DFT results

Compound  Symmetry  System  Theory  Electron band mass [m_e]
NbS<sub>2</sub>Se<sub>2</sub>  P-1  -  r²SCAN+rVV10  0.60
Ca<sub>2</sub>Ga<sub>2</sub>O<sub>5</sub>  Ima2  -  DFT-r2SCAN  0.34
Cs<sub>2</sub>Pt (caesium platinide)  P-3m1  -  DFT-r2SCAN  0.67
As<sub>4</sub>Mg<sub>5</sub>Sr  P-3m1  carriers: electrons  HSE06 with spin-orbit coupling where it matters  0.39
HfS<sub>2</sub> (hafnium(IV) sulfide)  R-3m  -  DFT-r2SCAN  0.64
GePtS<sub>3</sub>  Pmma  -  DFT-r2SCAN  0.31
rhombohedral germanium(II) selenide  -  -  DFT-r2SCAN  0.24
Li5AgAs2  R-3m  -  DFT-r2SCAN  0.38
CdI<sub>2</sub>S<sub>3</sub>Sb<sub>2</sub>  C2/m  -  r²SCAN+rVV10  0.44
orthorhombic gallium sesquiselenide  -  -  DFT-r2SCAN  0.19
BaThS3  Cmcm  -  DFT-r2SCAN  0.67
ISb<sub>3</sub>Zn<sub>2</sub>  C2/c  -  DFT-r2SCAN  0.27
CuAuCl2  C2/c  -  DFT-r2SCAN  0.26
GaInSSe  P6<sub>3</sub>mc  -  DFT-r2SCAN  0.16
matlockite-type calcium hydride bromide  -  -  r²SCAN+rVV10  0.75
InSn2Br4Cl  I4/mcm  -  DFT-r2SCAN  0.78
La<sub>3</sub>Na<sub>3</sub>Se<sub>8</sub>Sn<sub>2</sub>  C2  -  DFT-r2SCAN  0.35
Cu<sub>3</sub>Se<sub>3</sub>TaTe  R3m  -  DFT-r2SCAN  1.08
NaNbS<sub>3</sub>  Pna2<sub>1</sub>  -  r²SCAN+rVV10  0.71
As<sub>2</sub>BrClHg<sub>4</sub>  Pmma  -  r²SCAN+D4  0.11
O<sub>8</sub>PbThV<sub>2</sub>  I-4  -  DFT-r2SCAN  3.57
BiCuO<sub>8</sub>W<sub>2</sub>  P-1  -  DFT-r2SCAN  1.45
TaSeS3  P-1  -  r²SCAN+rVV10  0.68
I<sub>5</sub>In<sub>2</sub>La  Amm2  -  r²SCAN+rVV10  4.98
Ag<sub>2</sub>Br<sub>6</sub>Zr  R-3  -  r²SCAN+D4  1.66
InSbO<sub>4</sub> (indium antimonate)  Cmmm  -  DFT-r2SCAN  0.23
K2AgPBr6  Fm-3m  -  r²SCAN+rVV10  0.26
InPd<sub>2</sub>SbZr<sub>2</sub>  I-42d  -  DFT-r2SCAN  0.62
CaIn<sub>2</sub>Te<sub>4</sub>  R-3m  -  r²SCAN+rVV10  0.12
AgS<sub>2</sub>Y  Fd-3m  -  DFT-r2SCAN  0.87
chalcopyrite silver aluminium diselenide  -  -  r²SCAN+rVV10  0.17
LiLuNiSn  F-43m  -  r²SCAN+rVV10  0.73